Simulation summary

CaMg<sub>2</sub>Te<sub>3</sub> (Imm2, #44), without spin polarization by r²SCAN -> enthalpy of formation -1.18 eV per atom
W<sub>3</sub>In (P2<sub>1</sub>/m, #11) by r²SCAN -> magnetic moment per atom 0.00 Bohr magnetons per atom
Sc<sub>3</sub>Co<sub>2</sub>Pd<sub>4</sub>Sn<sub>3</sub> (I4/mmm, #139) by DFT-LDA -> bulk modulus B 159 GPa
YPtTiTe5 (P4/nmm) by r2SCAN+rVV10 -> magnetic moment per atom 0.00 Bohr magnetons per atom
PtGeTe (Pca21) by r2SCAN+rVV10 -> mass density 10.61 g cm⁻³, E<sub>hull</sub> (compound itself excluded from the hull) 9 meV/atom, E<sub>coh</sub> 4.73 eV per atom
Na<sub>2</sub>NiBr<sub>4</sub> (Pbam, #55) by r²SCAN -> magnetic moment per atom 0.00 Bohr magnetons per atom
MnFe<sub>5</sub>B<sub>3</sub> (Cmcm, #63) by r²SCAN -> E<sub>hull</sub> (compound itself excluded from the hull) 21 meV/atom, electronic density of states at the Fermi level N(E<sub>F</sub>) 0.38 per eV per atom
BiMnRhSe<sub>4</sub> (Pnma, #62) by r2SCAN+rVV10 -> enthalpy of formation -0.60 eV per atom
cubic perovskite SrCoO3 (Pm-3m), double counting: following, bands: pbesol, kelvin: 600 by PBEsol+DMFT at 600 K -> relative DMFT spectral weight of the magnetic ions at the poorer gap edge (taken as 0 for no gap or a gap set by a wide band) 0.00 %
Sr<sub>2</sub>RuO<sub>5</sub> (P2<sub>1</sub>2<sub>1</sub>2<sub>1</sub>, #19) by r²SCAN -> maximum local magnetic moment 0.90 Bohr magnetons, magnetization 0.00 T, lowest energy among non-FM spin configurations, referenced to FM -7 meV per magnetic atom
CaY<sub>2</sub>O<sub>4</sub> (Fd-3m, #227) by diffusion Monte Carlo on cohesion (with LDA's fixed nodes) -> cohesive energy E<sub>coh</sub> from diffusion quantum Monte Carlo 6.74 eV per atom
Ta<sub>3</sub>Ni<sub>2</sub>Ga (P-1, #2) by r²SCAN -> mass density 13.83 g cm⁻³, E<sub>hull</sub> (compound itself excluded from the hull) 3 meV/atom, E<sub>coh</sub> 6.33 eV per atom, electronic density of states at the Fermi level N(E<sub>F</sub>) 0.74 per eV per atom
corundum-type Co<sub>2</sub>O<sub>3</sub> by r2SCAN+U -> current spin polarization along the optimal direction 0.00 %, maximum altermagnetic spin splitting 0.00 eV, mean altermagnetic band splitting 0.000 eV
Zn<sub>2</sub>GaO<sub>3</sub>(NO<sub>3</sub>) (Pbca, #61) by r2SCAN+rVV10 -> enthalpy of formation -1.29 eV per atom
Cu3Nb2N3S (P63/mmc) by r2SCAN+rVV10 -> calculated E<sub>gap</sub> 0.00 eV
GdHf<sub>4</sub>Fe<sub>5</sub> (P4/mmm, #123) by r²SCAN -> V/N 16.5 Å3/atom
Cu<sub>2</sub>MnHfS<sub>4</sub> (Pna2<sub>1</sub>, #33) by r2SCAN+rVV10 -> enthalpy of formation -1.03 eV per atom
ScZrS<sub>2</sub> (P6<sub>3</sub>/mmc, #194) by r2SCAN+rVV10 -> V/N 17.7 Å3/atom
MnF3 (P212121) by r2SCAN+U+rVV10 -> calculated smallest direct band-gap energy E<sub>g</sub>,dir 1.23 eV
Ag<sub>5</sub>TiS<sub>4</sub> (P-1, #2) by r2SCAN+rVV10 (remark: the magnetic order is undecided) -> magnetic moment per atom 0.00 Bohr magnetons per atom
MgFeInO4 (R3m) by r2SCAN+U -> shear modulus G 63 GPa, Young's modulus 167 GPa
HfV<sub>2</sub>O<sub>5</sub> (C2/c, #15) by r2SCAN+U (remark: the magnetic order is undecided) -> maximum local magnetic moment 1.48 Bohr magnetons, magnetization 0.51 T, lowest energy among non-FM spin configurations, referenced to FM 0.0 meV per magnetic atom
CdI2Cl3 (P-1) by HSE -> calculated E<sub>gap</sub> 1.75 eV
Mn3Ni24Ge5 (Pm-3m), (110) surface by r²SCAN -> E<sub>surf</sub> 2.17 J m⁻²